[PBEsol] Pt4VSi3 (Pm): formation energy per atom = -0.53 eV per atom
[PET-OMat-S (machine-learned potential)] PbGeAs2 (R3m) (remark: doubtful: it includes the strain energy of another functional's geometry): formation energy per atom = 0.08 eV per atom